Computed values

indium gallium oxide (amorphous, 1 In per 5 Ga), Ga atom (bonded to 5 O; 3.45 Å from the defect) at an O vacancy holding one H (charge +1; as H on metal; the missing O was bonded to 1 In and 2 Ga; nearest metals Ga at 2.0 Å, In at 2.1 Å, Ga at 3.0 Å, Ga at 3.1 Å and Ga at 3.6 Å) by LAK on r²SCAN geometries (remark: such values missed their lab check; a learned potential made the glass) → C_Q(⁷¹Ga) 12.5 MHz
amorphous Ga-Zn oxide (Ga:Zn = 5:1), Ga atom (bonded to 4 O and 1 H; to 4 O without the defect; 1.76 Å from the defect) at interstitial H (charge -1; as H on metal; nearest metals Zn at 1.6 Å, Ga at 1.8 Å, Ga at 2.7 Å, Ga at 2.8 Å and Ga at 2.8 Å) by DFT (r2SCAN) (remark: such values missed their lab check; a learned potential made the glass; usually not the lowest form at this charge) → C_Q(⁷¹Ga) 15.2 MHz, electric field gradient asymmetry parameter 0.13
non-crystalline Ga$_{2}$O$_{3}$, Ga atom (bonded to 4 O; 2.72 Å from the defect) at an O vacancy (charge +2; the missing O was bonded to 3 Ga; nearest metals Ga at 1.6 Å, Ga at 2.5 Å, Ga at 2.7 Å, Ga at 3.2 Å and Ga at 3.3 Å) by LAK on r²SCAN geometries (remark: such values missed their lab check; a learned potential made the glass) → C_Q(⁷¹Ga) 7.4 MHz
amorphous multicomponent oxide with In, Ga and Zn cations in a mole ratio of 2:3:1, Ga atom (bonded to 4 O at 1.82 to 1.94 Å), pristine structure from quench run 6 by HSE06 on r²SCAN geometries (remark: such values missed their lab check; a learned potential made the glass) → C_Q(⁷¹Ga) 21.9 MHz
gallium zinc oxide (amorphous, 2 Ga per 1 Zn), Ga atom (bonded to 4 O; 3.41 Å from the defect) at interstitial H (charge -1; as H on metal; nearest metals Ga at 1.6 Å, Ga at 3.3 Å, Ga at 3.4 Å, Ga at 3.5 Å and Ga at 3.5 Å) by LAK on r²SCAN geometries (remark: such values missed their lab check; a learned potential made the glass; usually not the lowest form at this charge) → C_Q(⁷¹Ga) -24.8 MHz
amorphous In-Ga oxide (In:Ga = 1:2), Ga atom (bonded to 4 O at 1.81 to 1.91 Å), defect-free, quenched sample 7 by DFT (r2SCAN) (remark: such values missed their lab check; a learned potential made the glass) → C_Q(⁷¹Ga) 26.1 MHz, electric field gradient asymmetry parameter 0.41